Calculated properties

MEAM (force field) gives monoclinic Al<sub>2</sub>Ni in C2/c a mixing energy relative to Al and Ni in the Fm-3m structure of -371.8 meV atom⁻¹.